Computed values

At the r2SCAN level, IrRhCo₄Ta₂ (P4/mmm) shows a ΔEf of -0.28 eV/atom.